Calculated properties

1. Mn impurity at the fcc Cu Σ9 (114)[1-10] symmetric tilt GB, 0.92 solute atoms per nm²: RPBE (remark: the same calculation in r2SCAN missed its lab check; a lower structure may exist) minimum segregation energy over all sites, relative to the most stable bulk Cu site (negative if bound) -0.19 eV